Crystal	Symmetry	Case	Method	Frequency of the lowest Γ-point optical mode (negative values denote imaginary frequencies) [cm-1]
AuCaLi	Imm2	at 1.5 GPa	PET-OMat-S (machine-learned potential)	54.96